Calculations on RbNi$_{14}$Cu$_{7}$Zn$_{5}$Te$_{2}$ in #99 with r2SCAN meta-GGA (remark: the magnetic order is undecided) yield a net spin moment of 0.16 μB/atom. Calculations on YBC in #63 with DFT (PBEsol) yield an elastic shear modulus of 99 GPa and an elastic modulus of 241 GPa. With r2SCAN+rVV10, we obtain for 1T-VCl2 in P-3m1 a site magnetic moment (max.) of 2.42 μB, a magnetisation μ$_{0M}$ of 0.00 T and a magnetic energy difference ΔE = E$_{other}$ − E$_{FM}$ (lowest-energy other order) of -57 meV per magnetic atom. With r2SCAN meta-GGA, we obtain for Ba2TaN3 in C2/c a V/N of 20.3 A^3/atom. With r2SCAN+rVV10, we obtain for Sr$_{3}$Cd$_{2}$As$_{2}$S$_{2}$ in #166 a formation enthalpy of -1.53 eV per atom. Calculations on La$_{3}$Y$_{2}$Hf$_{5}$N$_{10}$ in #166 with r2SCAN meta-GGA yield an elongation ratio of the Wulff shape of 1, an ECS flatness of 1.01, an area fraction of the dominant facet family in the Wulff shape of 94 %, an area-averaged γ of the equilibrium crystal shape (ECS) of 1.29 J m-2, a 5 nm particle formation energy of -1.710 eV per atom and a Wadell sphericity of the Wulff polyhedron of 0.83. With r2SCAN meta-GGA, we obtain for a (112)-oriented surface of Zr$_{2}$Mo$_{3}$C$_{5}$ in #63 a surface formation energy of 2.54 J m-2. With r2SCAN meta-GGA, we obtain for Tl2Zr4N3 in R-3m a V/N of 16.2 A^3/atom.